Calculated properties

According to a learned potential, a-Te-Se-Sb-Si (19.9 at.% Se, 9 at.% Sb and 8 at.% Si, balance Te) has a density of 5.223 g/cm³, a number density of 28.74 atoms/nm³ and a mean coordination of 2.554. According to a learned potential, amorphous Ga12Si6Te59S23 has a density of 4.729 g/cm³, a number density of 30.71 atoms/nm³ and a mean coordination of 2.605. According to r2SCAN with HSE06's shift, amorphous indium hafnium zinc gallium oxide (Hf/(In+Hf+Zn+Ga) = 0.18, Zn/(In+Hf+Zn+Ga) = 0.18, Ga/(In+Hf+Zn+Ga) = 0.05) (remark: a learned potential made the glass) has a refractive index at 633 nm of 2.096. According to r2SCAN+D3, a-As₂S₃ (remark: a learned potential made the glass) has a formation energy of -0.0598 eV/atom. According to DFT (r2SCAN), amorphous Co50B25Fe25 (remark: a learned potential made the glass) has a density of 7.894 g/cm³, a mean coordination of 12.2, a mean bond length of 2.402 Å and a formation energy of -0.0127 eV/atom. At the r2SCAN with HSE06's shift level, amorphous silicon aluminum calcium oxide (Al/(Si+Al+Ca) = 0.16, Ca/(Si+Al+Ca) = 0.15) (remark: a learned potential made the glass) shows a calculated Tauc gap of 6.86 eV and a refractive index at 633 nm of 1.525. At the DFT (r2SCAN) level, a-HfAlZrON (14.2 at.% Hf, 13.8 at.% Al, 11.4 at.% Zr, 37.5 at.% O and 23 at.% N) (remark: a learned potential made the glass) shows a static dielectric constant of 19.8. At the DFT (r2SCAN) level, amorphous aluminum titanium oxide (Ti/(Al+Ti) = 0.47) (remark: a learned potential made the glass) shows a static dielectric constant of 16.8. According to r2SCAN+D3, a-Se-As-Sb-Ge-Te (24 at.% As, 23 at.% Sb, 11.5 at.% Ge and 11.2 at.% Te, balance Se) (remark: a learned potential made the glass) has a formation energy of -0.0362 eV/atom. At the r2SCAN+rVV10 level, amorphous Hf75Al13Si12 oxynitride with 16% N (remark: a learned potential made the glass) shows a density of 8.265 g/cm³, a Young's modulus of 147 GPa, a mean coordination of the cations of 5.74, a mean bond length of 2.044 Å and a formation energy of -3.22 eV/atom. According to r2SCAN with HSE06's shift, amorphous Al76Si24 oxide (remark: a learned potential made the glass) has a calculated Tauc gap of 5.83 eV and a refractive index at 633 nm of 1.644. According to DFT (r2SCAN), amorphous tantalum silicon oxide (Ta₀.₉Si₀.₁O₂.₄₅) (remark: a learned potential made the glass) has a static dielectric constant of 16.2. At the r2SCAN+rVV10 level, amorphous silicon boron aluminum oxide (B/(Si+B+Al) = 0.23, Al/(Si+B+Al) = 0.12) (remark: a learned potential made the glass) shows a density of 2.181 g/cm³, a Young's modulus of 58.8 GPa, a mean coordination of the cations of 3.78, a mean bond length of 1.588 Å and a formation energy of -2.88 eV/atom. According to r2SCAN+rVV10, amorphous silicon germanium magnesium oxide (Ge/(Si+Ge+Mg) = 0.24, Mg/(Si+Ge+Mg) = 0.2) (remark: a learned potential made the glass) has a density of 2.879 g/cm³, a Young's modulus of 69.5 GPa, a mean coordination of the cations of 4.17, a mean bond length of 1.742 Å and a formation energy of -2.64 eV/atom. According to r2SCAN+rVV10, a-B-Al-O (cation ratio B:Al = 70:30) (remark: a learned potential made the glass) has a density of 2.195 g/cm³, a Young's modulus of 45.9 GPa, a mean coordination of the cations of 3.47, a mean bond length of 1.531 Å and a formation energy of -2.70 eV/atom. According to r2SCAN+rVV10, amorphous tin aluminum oxide (Sn₀.₇₉Al₀.₂₁O₁.₈₉₅) (remark: a learned potential made the glass) has a density of 5.966 g/cm³, a Young's modulus of 127 GPa, a mean coordination of the cations of 5.59, a mean bond length of 2.022 Å and a formation energy of -1.99 eV/atom. According to r2SCAN+rVV10, amorphous tantalum zinc oxide (Ta₀.₉₃Zn₀.₀₇O₂.₃₉₅) (remark: a learned potential made the glass) has a density of 7.553 g/cm³, a Young's modulus of 93.8 GPa, a mean coordination of the cations of 5.68, a mean bond length of 1.969 Å and a formation energy of -2.96 eV/atom. According to r2SCAN+rVV10, amorphous silicon boron calcium oxide (B/(Si+B+Ca) = 0.29, Ca/(Si+B+Ca) = 0.05) (remark: a learned potential made the glass) has a density of 2.110 g/cm³, a Young's modulus of 48.5 GPa, a mean coordination of the cations of 3.80, a mean bond length of 1.620 Å and a formation energy of -2.86 eV/atom. At the DFT (r2SCAN) level, a-(Zr₀.₈₅Hf₀.₁₅)O₂ (remark: a learned potential made the glass) shows a static dielectric constant of 22.0. At the r2SCAN+rVV10 level, amorphous C72Si17N11 at 2.659 g/cm³ (remark: a learned potential made the glass) shows a Young's modulus of 286 GPa, a mean coordination of 3.34, a mean bond length of 1.609 Å, a formation energy of 0.300 eV/atom and a pressure of 0.78 GPa. According to DFT (r2SCAN), amorphous aluminum zirconium hafnium oxide (Zr/(Al+Zr+Hf) = 0.25, Hf/(Al+Zr+Hf) = 0.09) (remark: a learned potential made the glass) has a static dielectric constant of 14.9. At the DFT (r2SCAN) level, amorphous indium gallium aluminum zinc oxide (Ga/(In+Ga+Al+Zn) = 0.24, Al/(In+Ga+Al+Zn) = 0.08, Zn/(In+Ga+Al+Zn) = 0.08) (remark: a learned potential made the glass) shows a static dielectric constant of 15.4. According to DFT (r2SCAN), W-Pt-Co-B amorphous alloy (24 at.% Pt, 17 at.% Co and 5 at.% B, balance W) (remark: a learned potential made the glass) has a density of 17.69 g/cm³, a mean coordination of 12.1, a mean bond length of 2.738 Å and a formation energy of 0.156 eV/atom. According to r2SCAN with HSE06's shift, a-Te-Ge-Si (33 at.% Ge and 33 at.% Si, balance Te) (remark: a learned potential made the glass; this method failed a lab check: Tauc gap, between like materials) has a calculated Tauc gap of 0.743 eV.